| compound | space group | case | functional | remark | calculated band gap Eg [eV] |
|---|---|---|---|---|---|
| InAu2Mg3 | Pmc21, #26 | (110) face, 11.9 Å thick layer | hybrid DFT (HSE06) | - | 0.00 |
| KCN (potassium cyanide) | Cc, #9 | (010) face, 10.9 Å thick layer | HSE12 | - | 6.83 |
| Fe2CoGe | F-43m | (110) surface, 6.0 Å film | DFT (r2SCAN) | - | 0.00 |
| In3As2Sb | Cmc21, #36 | (110) face, 8.6 Å thick layer | DFT-PBEsol | - | 1.03 |
| InCuAgHf | F-43m, #216 | - | hybrid DFT (HSE06) | - | 0.00 |
| Ba5P4 | Cmce, #64 | (001) face, 4.2 Å thick layer | hybrid DFT (HSE06) | - | 0.65 |
| Ni2Mn | I41/amd, #141 | (001) face, 10.8 Å thick layer | DFT (LDA) | - | 0.00 |
| NaSnF2Cl | P21/m | - | HISS | - | 4.89 |
| AlBiO3 | Pcca, #54 | (001) face, 19.6 Å thick layer | hybrid DFT (HSE06) | - | 2.99 |
| Mg5Y | - | (101) film, about 13 Å thick ({301} on the underlying tetragonal axes), with Ca for the outermost Mg | hybrid DFT (HSE06) | - | 0.00 |
| Bi2BaLi4 | R-3m, #166 | (10-10) face, 4.2 Å thick layer | DFT (r2SCAN) | doubtful: the cells may differ in a second way, such as a distortion that only some of them made, so their differences needn't come from the stated change | 0.00 |
| ZnPt5Rh4 | P4/mmm, #123 | - | DFT-PBEsol | - | 0.00 |
| Cu2TlKCl4 | I222, #23 | - | DFT (r2SCAN) | - | 2.82 |
| Cu2AuSiS4 | I-42m, #121 | (100) face, 8.0 Å thick layer | hybrid DFT (HSE06) | - | 0.00 |
| CaAl2Si2-type Mg2BaAs2 | - | (11-20) face, 8.9 Å thick layer | HSE12s+SOC | - | 1.84 |
| ordered Hg0.5Zn0.5S | Pmn21, #31 | - | MS1 | - | 0.80 |